{"formula": "MgHg3SSe2Te", "sg": "Cm, #8", "xc": "DFT-HSE06", "theoretical band-gap energy [eV]": 0.8}
{"formula": "Mg2AsSbO6", "sg": "R-3", "xc": "DFT-r2SCAN", "remark": "doubtful: two programs disagree under PBEsol", "softest optical mode frequency at q = 0 (negative if unstable) [cm-1]": -168.9}
{"formula": "LaYPd2Ga2", "sg": "P-3m1, #164", "case": "at the lattice parameters of LaScPd2Ga2", "xc": "DFT-r2SCAN", "out-of-plane (c-axis) ρλ product [10⁻¹⁶ Ω m²]": 12.66}
{"formula": "HfTiRuN3", "sg": "I4mm, #107", "xc": "MACE-MPA-0 (machine-learned potential)", "softest optical mode frequency at q = 0 (negative if unstable) [cm-1]": -215.8}
{"formula": "Lu2InGaN4", "sg": "Amm2", "xc": "r2SCAN+D3(BJ)-ATM", "ΔE_f [eV per atom]": -1.0}
{"formula": "Pb5Se4Te", "sg": "R3m, #160", "xc": "DFT-HSE06", "ΔE_f [eV per atom]": -0.4}
{"formula": "Zn2GaAl", "sg": "C2/m, #12", "case": "under an applied pressure of 8 GPa", "xc": "DFT-HSE06", "average volume per atom [Å³/atom]": 15}
{"formula": "CoNi2", "sg": "I4/mmm, #139", "xc": "PBEsol+DMFT", "maximum PM-phase persistent d-shell moment [μ_B]": 1.100, "maximum short-time (τ = 0) d-shell moment [μ_B]": 1.693, "ratio of the quasiparticle effective mass to the band mass": 2.480}
{"formula": "SrPbCu2Sb2", "sg": "P-3m1, #164", "xc": "PET-OMat-S (machine-learned potential)", "ΔE_f [eV per atom]": -0.3}
{"formula": "RbLiCdO2", "sg": "C2/m, #12", "xc": "MACE-MPA-0+D3(BJ) (machine-learned potential)", "average volume per atom [Å³/atom]": 16}
{"formula": "PbGe2Si2", "sg": "R3m, #160", "xc": "DFT-PBEsol", "softest optical mode frequency at q = 0 (negative if unstable) [cm-1]": 30.15, "κ_l,avg (300 K) [W/(m K)]": 15.49, "300 K lattice thermal conductivity (LTC) transverse to the c axis [W/(m K)]": 19.47, "average lattice thermal conductivity of the isotopically pure crystal at 300 K [W/(m K)]": 16.80}
{"formula": "Ga2S2Te", "sg": "Cc, #9", "case": "ε_[100] = -1.5%, uniaxial", "xc": "r2SCAN+SOC", "strain energy E_s [meV/atom]": 0.986, "uniaxial normal stress (compression negative) [GPa]": -0.824}
{"formula": "Pd2AgB", "sg": "R3m, #160", "xc": "AM05", "ΔE_f [eV per atom]": -0.2}
{"formula": "Sr2Ga3Al4Si", "sg": "P-4m2, #115", "xc": "MACE-MPA-0 (machine-learned potential)", "elastic constant C44 [GPa]": 23.17, "Poisson's ratio from the Hill-averaged bulk and shear moduli": 0.315, "longitudinal sound velocity v_l (polycrystalline) [km s⁻¹]": 4.354, "v_t (polycrystal) [km s⁻¹]": 2.265, "Debye characteristic temperature from elastic data [K]": 272.1}
{"formula": "ScTaGa", "sg": "P4/nmm, #129", "xc": "DFT-PBEsol", "ΔE_f [eV per atom]": -0.4}
{"formula": "HfCuGa", "sg": "P-6m2, #187", "xc": "DFT-HSE06", "DOS near E_F (about ±0.4 eV) [states/eV per atom]": 0.282, "Voigt–Reuss–Hill shear modulus [GPa]": 88.25, "aggregate Young's modulus Y (VRH) [GPa]": 216.4, "elastic constant C11 [GPa]": 247.3, "elastic constant C12 [GPa]": 84.08, "elastic constant C13 [GPa]": 78.01}